Formula, System, Functional, Remark, Energy of the transition state relative to the gas-phase reactant [eV]
reaction Ru(EtCp)2* → Ru(EtCp)* + (EtCp)* on Ru(0001) precovered with 3.8 CO per nm², in-plane cell area 1.59 nm², rev-vdW-DF2, this method missed its lab check on clean surfaces' barriers; any barrier to entering the layer is left out; the saddle is mainly another motion than the bond's breaking, -0.51